First-principles data

conversion of Ta(CH3C(CH2)(CH3)N) to Ta plus CH3C(CH2)(CH3)N (all adsorbed) on an Al3Ta(110) slab terminated by Al atoms | r²SCAN+rVV10//rev-vdW-DF2 (remark: the same calculation in rev-vdW-DF2 missed its lab check; the surface itself rearranges) | activation energy (Ea) relative to the adsorbed reactant state 2.25 eV
TaF2* + H* -> TaF* + HF* step on the Si-terminated TaSi2(10-12) slab | r²SCAN+rVV10//rev-vdW-DF2 (remark: the same calculation in rev-vdW-DF2 missed its lab check; the saddle is only one stage's, and another may be higher; DFT didn't follow the whole path) | activation barrier with respect to the separately adsorbed reactants 1.63 eV
TiF4 adsorbed on the clean Rh(111) surface, molecularly adsorbed at 1.01 per nm² | vdW-DF2 | shortest adsorbate–surface Ti–Rh distance 2.51 Å
first saddle point along the reaction coordinate for Si–Ge cleavage by OH⁻ in water (SiGe modeled as a Si(GeH3)(OH)2-GeH3 cluster), 3 further explicit waters, etchant at 1 mol/L, associative path; at this point: Si-O forms | B3LYP-D4/C-PCM | d(Si–Ge) for the bond to the leaving group 2.394 Å | modulus of the imaginary frequency ωi 154 cm^-1 | r(Si–O, forming) 2.457 Å | angle of the bond being formed to the leaving-group bond 78 °